Simulation summary

| Crystal | Symmetry | Functional | V/N [A^3/atom] |
|---|---|---|---|
| Rb2Te | I4/mmm, #139 | GGA-PBE | 44 |
| MgV3O4 | I4/mmm, #139 | r²SCAN+U | 10 |